Computed values

compound  case  method  remark  enthalpy minus the summed enthalpies of the isolated reactants, all at 298 K [kJ mol⁻¹]
reactant complex of the gas-phase protolysis Pt(CH3)Cp(OH)2 + H2O → PtCp(OH)3 + CH4  2S+1 = 1  ωB97M-V//ωB97X-D3(BJ)  not checked against measurements  -47.4
intermediate in the gas-phase ligand-exchange reaction ScBr3 + SiH2Cl2 → ScHBr2 + SiHBrCl2  spin singlet, original and newly formed bonds coexisting  PBE0-D3(BJ)//ωB97X-D3(BJ)  not checked against measurements  34.7
the reactant complex of the gas-phase abstraction Al(CH3CH(CH3)O)(CH3)2 + H → Al(CH3C(CH3)O)(CH3)2 + H2  doublet  ωB97M-V//ωB97X-D3(BJ)  not checked against measurements  -28.6
the reactant complex of the gas-phase protolysis MoOCl3 + N2H4 → MoO(NH2NH)Cl2 + HCl  doublet  PBE0-D3(BJ)//ωB97X-D3(BJ)  not checked against measurements  -137.5
intermediate in the gas-phase ligand-exchange reaction WO2Cl2 + In(CH3)3 → WO2(CH3)Cl + In(CH3)2Cl  singlet, W–Cl not yet broken, W–C already formed, no other reacting bond present  PW6B95-D3(BJ)//ωB97X-D3(BJ)  not checked against measurements  -38.5
reactant complex (RC) of the protolysis RhCl3(g) + HBr(g) → RhBrCl2(g) + HCl(g)  2S+1 = 1  r2SCAN-D4//ωB97X-D3(BJ)  not checked against measurements; a ground state's spin is unsure  -49.8
reactant complex (RC) of the protolysis BBr3(g) + CH3CH2OH(g) → BBr2OCH2CH3(g) + HBr(g)  2S+1 = 1  ωB97M-V//ωB97X-D3(BJ)  not checked against measurements  -66.3
exit-channel complex of the gas-phase Al(CH3)2Cl + O → Al(CH2)(CH3)Cl + OH abstraction  total spin 1  ωB97M-V//ωB97X-D3(BJ)  not checked against measurements  -223.1
exit-channel complex of the protolysis ScCl3(g) + HBr(g) → ScBrCl2(g) + HCl(g)  2S+1 = 1  PBE0-D3(BJ)//ωB97X-D3(BJ)  not checked against measurements  -60.9
reactant complex (RC) of the protolysis SnCl4(g) + CH3CH2OH(g) → Sn(CH3CH2O)Cl3(g) + HCl(g)  2S+1 = 1  PBE0-D3(BJ)//ωB97X-D3(BJ)  not checked against measurements  -39.0
product complex of the gas-phase protolysis Rh(EtCp)(CO)2 + HBr → RhBr(CO)2 + EtCpH  singlet; EtCpH: 1-ethylcyclopentadiene  ωB97M-V//ωB97X-D3(BJ)  not checked against measurements  -44.2
intermediate of the gas-phase ligand exchange Ni(CH2CHCH2)Cp + Al(N(CH3)2)3 → Ni(N(CH3)2)Cp + Al(CH2CHCH2)(N(CH3)2)2  spin singlet, original and newly formed bonds coexisting  r2SCAN-D4//ωB97X-D3(BJ)  not checked against measurements  -56.0
the reactant complex of the gas-phase reaction Mo(MeCp)(CO)(NO) + Si(OH)(CH3)(OSiH3)2 → MoH(OSi(CH3)(OSiH3)2)(MeCp)(CO)(NO)  singlet; second reactant: a molecular model of a silanol beside a methyl; surface modeled: a low-k organosilicate  PW6B95-D3(BJ)//ωB97X-D3(BJ)  not checked against measurements  -168.7
reactant complex of the gas-phase abstraction Ir(Me-amd)(CO)2 + OH → Ir(CH3NC(CH3)NCH2)(CO)2 + H2O  doublet; Me-amd: N,N'-dimethylacetamidinate  ωB97M-V//ωB97X-D3(BJ)  not checked against measurements  -124.0
reactant complex of the gas-phase reaction Si(CH3)3(NHSi(CH3)3) + Si(NH2)(OSiH3)3 → Si(CH3)3(NH2) + Si(CH3)3(NHSi(OSiH3)3)  singlet; second reactant: a molecular model of an amino group on oxide; surface modeled: silicon oxynitride  r2SCAN-D4//ωB97X-D3(BJ)  not checked against measurements  -31.4
intermediate of the gas-phase abstraction IrF6 + GeH3 → IrF5 + GeH3F  triplet, with both the old and the new bonds, off the path  ωB97M-V//ωB97X-D3(BJ)  not checked against measurements; strong spin-orbit coupling is left out  -371.7